First-principles data

m-HfO₂, Ba-on-Hf substitution neighboring an O-site vacancy by hybrid DFT (HSE06) -> Eb for (Ba_Hf-V_O)× formed from Ba_Hf′′ + V_O•• (energy cost of separating the pair) 2.94 eV, Eb for (Ba_Hf-V_O)′ formed from Ba_Hf′′ + V_O• (energy cost of separating the pair) 1.90 eV, Eb for (Ba_Hf-V_O)′′ formed from Ba_Hf′′ + V_O× (energy cost of separating the pair) 0.77 eV, Eb for (Ba_Hf-V_O)′′′ formed from Ba_Hf′′ + V_O′ (energy cost of separating the pair) 0.51 eV